DFT results

amorphous indium gallium zinc oxide with an atomic ratio of In:Ga:Zn = 1:3:6, 84 O atoms, no defects, quench #6; HSE06 on r2SCAN geometries (remark: such values missed their lab check; a learned potential made the glass); mean absolute ¹⁷O quadrupolar coupling constant C_Q over all sites 3.71 MHz; mean absolute value of C_Q (e²qQ/h) for ¹⁷O at the 38 sites bound to 3 metal centres 4.81 MHz; mean absolute value of C_Q (e²qQ/h) for ¹⁷O at the 46 sites bound to 4 metal centres 2.80 MHz